Computed values

Calculations on Ga2 In5 P1 Sb6 (R3m) (+1% isotropic strain within the (0001) plane) with HSE06 yield a computed band gap of 0.00 eV.